Computed values

Compound; Symmetry; Case; Theory; Average DOS within approximately ±0.2 eV of the Fermi level [states/eV per atom]
LaIrIn2; Cmcm; -; rev-vdW-DF2; 0.540
Zn5Hf4Sc(110); P4/mmm; 6.9-Å-thick slab; HSE06; 0.628
AlYSi(10-10); P-62m; 12.1-Å-thick slab; PBEsol; 0.641
SnZr3; -; (001) film, ca. 10 Å thick, outermost tin exchanged for lead; PBEsol; 1.238